a-Ta0.62Si0.38
functional: r²SCAN
remark: a learned potential made the glass; this method failed its lab check
total thermal conductivity at 300 K: 4.13 W/(m K)
electronic thermal conductivity at 300 K: 3.71 W/(m K)
vibrational thermal conductivity at 300 K: 0.42 W/(m K)

amorphous Ni44Pt31P25
functional: r²SCAN
remark: a learned potential made the glass; this method failed its lab check
total thermal conductivity at 300 K: 5.46 W/(m K)
electronic thermal conductivity at 300 K: 5.01 W/(m K)
vibrational thermal conductivity at 300 K: 0.45 W/(m K)